We ran PBE on GdMgAu2 [Fm-3m] and found that its bulk modulus is 79 GPa.
We ran r2SCAN+rVV10 on TaO2F [P4/mmm] and found that its bulk modulus is 195 GPa. Experiment gives TaO2F (Pm-3m) a bulk modulus of 36 GPa.
We ran PBE on SmRh [Pm-3m, no. 221] and found that its bulk modulus is 102 GPa.
When Rb3Te2S [P-62m] is calculated with r2SCAN+rVV10, the bulk modulus is 16 GPa.
When BaRuSbF [P4/mmm, no. 123] is calculated with r2SCAN, the bulk modulus is 64 GPa.
When UAu2Si2 [I4/mmm] is calculated with r2SCAN, the bulk modulus is 124 GPa.
We ran r2SCAN on TaMnGe [Pnma] and found that its bulk modulus is 182 GPa.
We ran r2SCAN on BaHfN2 [P4/nmm] and found that its bulk modulus is 112 GPa.